[GGA-PBEsol] La2FeSnO6 (space group R-3), (11-20) surface, 11.6 Å film (remark: not the ground state): work function = 3.98 eV
[GGA-PBEsol] PdAu3Cu2In3 (space group P-62m), (10-10) surface, 13.2 Å film: work function = 4.83 eV